First-principles data

Crystal; Theory; Remark; σ of the lowest single-hop energy barrier over sites, metal-bound H → hydroxyl, charge +1 [eV]; Standard deviation over sites of the lowest single-hop migration barrier for H moving between metal atoms, charge state +1 [eV]
H_O in low-density a-InGaZnO4 (5.24 g/cm³); HSE06; "a learned potential made the glass; not checked against measurements"; 0.28; 0.72